Simulation summary

crystal & symmetry & measured & theory & bulk modulus [GPa] \\
\hline
SnS2 & I-42d & SnS2 (P-3m1): bulk modulus = 27.9 GPa & r2SCAN+rVV10 & 20 \\
MgCd2ZnO4 & Pm & - & GGA-PBEsol & 109 \\